Calculated properties

| Compound | Space group | System | Theory | Remark | Result |
|---|---|---|---|---|---|
| orthorhombic Ru2Rh2Co | #71 | - | DFT-PBEsol | - | DOS near EF (about ±0.4 eV) 1.167 states/eV per atom; spin polarisation near the Fermi level -2.02 %; largest local spin magnetic moment μ_spin 0.931 μB |
| Zr4CoNi | I422 | (100) surface, 12.7 Å film | DFT-PBEsol | - | E_vac − EF 3.1 eV |
| tetragonal Hf2ZrNi(110) surface | #123 | 4.5 Å thick film | WC | - | calculated bandgap energy 0.0 eV |
| rhombohedral KBiSSe(11-20) surface | #160 | 10.4 Å thick film | DFT-r2SCAN | - | specific surface energy 0.4 J m-2 |
| tetragonal Y5RhPd4(101) surface | #123 | 13.5 Å thick film | r2SCAN+rVV10 | - | DOS near EF (about ±0.2 eV) 0.523 states/eV per atom |
| GaAl4As2Sb3 | P1 | neutral O interstitial, 40-atom cell, from the pure elements | MACE-MPA-0+D3(BJ) (machine-learned potential) | - | E_f -2.8 eV |
| rhombohedral MgHfSn2 | #166 | - | PET-OMAD-S (machine-learned potential) | without LO-TO splitting | ω_max(Γ) 252 1/cm |
| orthorhombic Pd3In2As(100) surface | #36 | 11.6 Å thick film | DFT-PBEsol | - | calculated bandgap energy 0.0 eV |